* C8Nb15Sb [Cm, monoclinic]: DFT (r2SCAN) ΔEf -0.5 eV atom⁻¹
* FeO3Tl [Pnma, orthorhombic]: hybrid DFT (HSE06) ΔEf -1.1 eV atom⁻¹
* Bi2Se [P-3m1, trigonal]: r2SCAN+D4 ΔEf -0.2 eV atom⁻¹
* BeTe2Zn [I-42d, tetragonal]: r2SCAN+rVV10 ΔEf -0.5 eV atom⁻¹